DFT results

Compound & Space group & Functional & Effective mass of the hole polaron [m0] \\
\hline
BiTeI & P3m1 & r2SCAN+rVV10 and r2SCAN & 1.2 \\
InAl4Sb5 & Imm2 & r2SCAN+rVV10 and r2SCAN & 0.30 \\
HgC4N2H4Cl2 & C2/m & r2SCAN+rVV10 and r2SCAN & 5.1 \\
NaSr3BiO6 & R-3c & r2SCAN meta-GGA & 14 \\
Ga3VO7 & R3m & r2SCAN meta-GGA & 5.9 \\
BaTm2O4 & Pnma & r2SCAN meta-GGA & 9.4 \\
CuAlTeSe & Cc & r2SCAN meta-GGA & 0.53 \\
Tl2Sn2S3 & C2/c & r2SCAN+rVV10 and r2SCAN & 1.4 \\
ZrTiO4 & I4_1/a & r2SCAN meta-GGA & 4.6 \\
La2ScGaO6 & P2_1/c & r2SCAN meta-GGA & 3.1 \\
HfTiS4 & C2/m & r2SCAN+rVV10 and r2SCAN & 1.2 \\
TaO2 & I41/a & r2SCAN meta-GGA & 10 \\